Simulation summary

Compound & Space group & Case & Method & Remark & Result & experiment \\
\hline
C1 Nb1 & P6̄m2 & - & r²SCAN & - & electronic DOS in a window of about ±0.4 eV centered on the Fermi energy 0.720 states/eV per atom & - \\
As3 Ga1 In2(1 0 0) surface & Cmc2₁ & 12.3 Å thick layer & GGA-PBEsol & - & computed minimum direct band gap 0.789 eV & - \\
Pt2 Ru1(0 0 1) surface & I4/mmm & 5.8 Å thick layer & GGA-PBEsol & - & workfunction 5.55 eV & - \\
Ga1 La2 Ni2(1 0 0) surface & Cmmm & 5.9 Å thick layer & optB88-vdW & - & electronic DOS in a window of about ±0.2 eV centered on the Fermi energy 0.964 states/eV per atom & - \\
TiNbO4 & Pmma & - & DFT-LDA & - & net magnetic moment μ 0.00 μB per atom & - \\
Cu2Ge3O8 & C2/m & - & GGA-PBEsol & not the ground state & lowest zone-center optical phonon frequency (negative if imaginary) 144.2 1/cm & - \\
C40 CrSi₂(0001) surface & - & 10.5 Å thick layer & r²SCAN & - & workfunction 4.21 eV & CrSi2 (P6222): work function 3.7 eV \\
Cd1 S3 Zn2 & P6₃mc & gold substituting for zinc (site 2 of 2), substitution level 1/16 & r²SCAN & - & a 3.907 Å; lattice parameter c 19.54 Å; average nearest-neighbor distance at the 4-coordinate dopant site 2.481 Å; lattice volume change on a per-atom basis 0.526 % & - \\
Au1 K3 O2 Rb2 Te1 & P4̄m2 & - & GGA-PBEsol & - & formation energy per atom -1.05 eV atom⁻¹ & - \\
N2 Ti3 Zn1 & P6₃/mmc & neutral zinc vacancy, 48-atom cell, μi = μi(pure element) & r²SCAN & - & defect formation enthalpy ΔHf 2.55 eV & - \\
Ag8 Au1 Pt2(0 0 1) surface & C2/m & 18.3 Å thick layer & rMS-RPBEl & - & computed energy gap 0.00 eV & - \\
In6NPAs4 & Pm & Te substituting for As (site 2 of 4), 1 in 8 & r²SCAN & - & substitution energy 0.18 eV & - \\